Computed values

* hydroxylated anatase TiO2(001), with 4.7 terminal OH per nm², N atom (in C8H20N2Ti; bonded to 2 C and Ti; one of 2 alike) of the adsorbed product of the step O-H* + O-Ti(NEt2)3* → (O)2Ti(NEt2)2* + HNEt2 (earlier: Ti(NEt2)4 binds at O-H and loses NEt2 as HNEt2), coverage 0.78 per nm²: r²SCAN ΔSCF on r²SCAN+rVV10 geometries (remark: its lab check passed, but had no case like this; the real surface's full reconstruction is left out; the product may have lower forms) N 1s core ionization energy (relative to the vacuum level of the surface with no adsorbate, calibrated using one experimental peak) 402.98 eV
* amorphous ternary oxide containing indium and zinc in a mole ratio of 5 to 1, O atom (bonded to 4 In; 2.69 Å from the defect) at an O vacancy holding one H (charge +1; as H on metal; the missing O was bonded to 4 In; nearest metals In at 2.1 Å, In at 2.2 Å, In at 2.2 Å, In at 2.4 Å and In at 3.8 Å): r2SCAN (remark: not checked against measurements; a learned potential made the glass; includes a lasting rearrangement of the glass; without the cell's charged background, about 0.2 eV higher per unit of positive charge; with the core hole its sign may differ) initial-state O 1s core-level binding energy shift relative to the O average in the defect-free film 0.08 eV, defect-induced initial-state shift in the O 1s binding energy of the same atom 0.17 eV
* attack by H2O2, with retention of its O–O bond, that ruptures the In–O bond of an InCl2(H2O)-OIn(OH)2(H2O) cluster representing In2O3 in aqueous medium, 3 additional explicit water molecules, 1 M etchant, pathway in which the metal first binds the incoming group: PBE0-D3(BJ)/SMD//B3LYP-D4 (remark: this method missed its lab check; includes the metal's uptake of water; the metal may hold too few waters; forms with a further bridge, which can be much lower, were left out) relative Gibbs energy of the pre-reactive complex (25 °C, separated reactants as zero) -30.9 kJ/mol, Gibbs energy of activation Δ‡G for TS1 measured from the isolated reactants (formation of the In-O bond, 25 °C) -13.1 kJ/mol, ΔG for forming the first intermediate, with the bond unbroken and a new non-water ligand on the metal, from the separate reactants at 25 °C -27.9 kJ/mol, relative free energy of the bond-intact second intermediate bearing a new non-aqua ligand on the metal (25 °C, sum of isolated reactants set to zero) -24.1 kJ/mol, Gibbs free energy change from the isolated reactants to transition state 3 (indium–oxygen bond scission) at 25 °C 3.4 kJ/mol, Gibbs free energy of the product complex relative to the separated reactants at 25 °C -13.0 kJ/mol
* rhombohedral TiBaO3 in R3m, bromine on the oxygen site (Br_O): DD-RSH-CAM (remark: a further charge may be stable; this method missed its lab check) highest stable charge state 1 e, minimum stable charge state 0.00 e
* zircon-type HfSiO4, yttrium on the hafnium site adjacent to a silicon-on-hafnium antisite defect (Y_Hf–Si_Hf), charge -2, spin 1/2, about C1 symmetry, nucleus: Y with 8 O at 2.18 to 2.39 Å, part of the defect, 3.2 Å from the atom with the most spin: HSE06 Voronoi atomic spin population ρ 0.000 electrons
* monoclinic HfO2(001) after hydroxylation, with 7.6 bridging OH per nm², recoil ejection of Hf from the surface, Hf sitting 1.70 Å below the top atom, 6-fold coordinated to substrate O, kicked straight out along the normal, lateral cell area 1.06 nm², 0 K: RPBE on r²SCAN geometries (remark: not checked against measurements) energy cost of removing a neutral hafnium atom with all atomic positions fixed 22.16 eV
* dissociation of adsorbed cyclo[CH(SiI2)CHCHCHCH] into adsorbed cyclo[CH(SiI)CHCHCHCH] and adsorbed I on the Mo/Si-terminated tetragonal MoSi2(110) slab: RPBE//rev-vdW-DF2 (remark: not checked against measurements) surface reaction energy ΔE, each adsorbate in its own cell -0.07 eV
* Ni interstitial in hydrogenated amorphous silicon carbonitride (a-SiCN:H, 21 at.% H), charge state q = 0, lowest-energy site per supercell, averaged over supercells: r2SCAN (remark: this method missed its lab check; the glass is a bond-switching model; the guest binds to a flaw of the glass in some cells) nearest-neighbour distance from Ni 1.86 Å
* hydroxylated wurtzite ZnO(10-10) with 3.0 on-top OH, 3.0 μ-OH and 3.0 H2O per square nanometre, surface Zn atom (bonded to 4 O, and to O of the adsorbate; 1.4 Å below the adsorbate-free surface's top heavy atom) beside reacted acetic acid (split into C2H3O2 (on Zn) and H (on O)), 0.75 nm⁻² coverage: r²SCAN ΔSCF on r²SCAN+rVV10 geometries (remark: other products may be lower) ΔE_B(Zn 2p3/2) relative to the substrate line 0.43 eV, initial-state contribution to the Zn 2p3/2 core-level shift relative to the substrate peak -0.03 eV, final-state (screening) contribution to the Zn 2p3/2 binding energy shift from the substrate line 0.46 eV
* MoO2(acac)2 adsorbed on Mo(110) precovered with 9.1 CO per nm², 1.75 nm² cell, acac: acetylacetonate: rev-vdW-DF2 shortest bond between an Mo atom of the adsorbate and an Mo atom of the surface 2.52 Å, d_min(O–Mo), adsorbate O to surface Mo 2.02 Å, longest C–C bond in the adsorbed species 1.49 Å, longest Mo-O bond length in the adsorbate 2.12 Å, longest C-O bond length in the adsorbate 1.34 Å
* cubic AlSc in Pm-3m, vacancy-mediated migration of sodium, Al-site substitutional–vacancy pair, vacancy also on the Al site: r2SCAN (remark: this method missed its lab check; the whole cell distorts, so it may depend on the cell's size; an upper bound) activation energy for diffusion with a frozen-in vacancy concentration 2.93 eV
* amorphous ternary oxide containing gallium and zinc in a mole ratio of 1 to 1, O atom (bonded to 2 Ga and 2 Zn; to 1 Ga and 2 Zn without the defect; 1.67 Å from the defect) at an O vacancy holding one H (charge +1; as H on metal; the missing O was bonded to 2 Ga and 1 Zn; nearest metals Ga at 1.6 Å, Ga at 2.0 Å, Zn at 2.5 Å, Zn at 3.1 Å and Zn at 3.3 Å): LAK on r²SCAN geometries (remark: such values missed their lab check; a learned potential made the glass) C_Q(¹⁷O) 1.85 MHz
* the aqueous cleavage of the Si-N bond of Si(NHSiH3)2F-NHSiH3 (a cluster model of silicon nitride) by HF with H3PO4, 3 further explicit waters, etchant at 1 mol/L, its parts already together, associative path: ωB97M-V/SMD//B3LYP-D4 (remark: this method missed its lab check) ΔG‡(TS2, H transfer) measured from the separated reactants at 25 °C -0.6 kJ/mol
* first intermediate in the aqueous cleavage of the Si-B bond of SiH2(OH)-BH3⁻ (a cluster model of boron-doped silicon) by F⁻ with NH4⁺, 3 further explicit waters, etchant at 1 mol/L, its parts already together, direct path with no adduct; at this point: with the bond whole: B3LYP-D4/C-PCM Si–B_LG distance (LG: leaving group) 2.252 Å
* cassiterite (SnO2), bismuth on the tin site (Bi_Sn), charge 0, spin 1/2, about D2h symmetry, nucleus: Bi with 6 O at 2.16 to 2.18 Å, part of the defect and with the most spin: PBEsol on HSE06 geometries (remark: the isotropic part lacks core polarization) isotropic hyperfine constant a_iso of bismuth-209 22563 MHz, b for ²⁰⁹Bi (A∥ = a + 2b) -3.34 MHz
* Si adatom on W(100): transition-state theory on PBEsol with r²SCAN+rVV10's prefactor (remark: the same calculation in r2SCAN+rVV10 missed its lab check on barriers; the prefactor is assumed, and may be tenfold off) atomic exchange rate per path, adatom with surface atom, at 25 °C 8.9e-25 s⁻¹, atomic exchange rate per path, adatom with surface atom, at 100 °C 2.5e-17 s⁻¹, atomic exchange rate per path, adatom with surface atom, at 250 °C 7.5e-09 s⁻¹, atomic exchange rate per path, adatom with surface atom, at 400 °C 0.00038 s⁻¹